Calculated properties

formula & space group & system & theory & remark & result \\
\hline
ScMnAsO & P4/nmm & neutral O vacancy (V_O), supercell size: 32 atoms & HISS & doubtful & total magnetic moment per cell 35.97 μ_B \\
hexagonal WO3 & P6/mmm & Hf substituting for W, 16.7% Hf & WC & doubtful: the moment doesn't fit the electron count, so bands are partly filled on this k-mesh & total magnetic moment per cell 0.877 μ_B; highest spin magnetic moment among all atomic sites 0.057 μ_B \\
Na2TiGeO5 & P4/nmm & neutral H interstitial, 36-atom cell & r2SCAN & - & total magnetic moment per cell 1 μ_B \\
KHS & Cmcm & Sb replacing S (Sb_S), 1/8 substitution & PBEsol+D3(BJ) & - & total magnetic moment per cell 1 μ_B; highest spin magnetic moment among all atomic sites 0.306 μ_B \\